First-principles data

compound & symmetry & functional & conduction-band effective mass [m_e] \\
\hline
Ba2Cu2Se2S & C2/m & r²SCAN+rVV10 & 0.51 \\
La2PuN4 & #55 & r2SCAN & 2.40 \\
AlP2O6F & C2/c & r2SCAN & 0.54 \\
SmB3O6 & C2/c & r2SCAN & 2.40 \\
sulphuric acid & C2/c & r²SCAN+rVV10 & 0.55 \\
YCrTeO6 & P-31c & r²SCAN+U & 1.30 \\
GaSiPS & P3m1 & r²SCAN+rVV10 & 0.48 \\
Rb$_{2}$USCl$_{5}$ & I4mm & r²SCAN+U & 7.40 \\
RbSc$_{5}$Se$_{8}$ & C2/m & r²SCAN+rVV10 & 1.10 \\
K3CeBi2Te6 & #12 & r²SCAN+rVV10 & 12.00 \\
Cs6Cl5F & C2/m & r²SCAN+rVV10 & 0.42 \\
CaCdBr$_{4}$ & C2/m & r²SCAN+rVV10 & 0.38 \\